rhombohedral CoF3 in #167 by r²SCAN+rVV10 -> calculated VBM–CBM gap 1.01 eV
orthorhombic Eu3Ge5 in #63 by GGA-PBE -> formation energy from the elements -0.64 eV per atom
trigonal PtTi2O6 in #162 by r²SCAN+rVV10 -> calculated min. direct gap 2.40 eV
orthorhombic BaIrIn2 in #63, ISPIN = 1 by r2SCAN meta-GGA -> mass density 8.81 g cm⁻³, cohesive energy per atom 3.99 eV per atom, D(E_F) 0.48 per eV per atom